According to vdW-DF-cx, the point defect Vac_Mo× (site 3 of 3) in orthorhombic Mo3VSe8 (Pmm2, No. 25) (24-atom cell) has a density of states within about 0.4 eV of the Fermi energy of 0.663 states/eV per atom.